Simulation summary

Crystal, System, Theory, Remark, "Rice-Wang embrittlement energy per solute atom, signed negative for embrittlers and positive for cohesion enhancers, solute at its lowest-energy site on either fracture surface [eV]"
Ga at the [001] Σ13 (510) symmetric tilt grain boundary in bcc Mo, one solute atom per 0.76 nm², PBEsol, only its sign in r2SCAN was checked against measurements, -1.18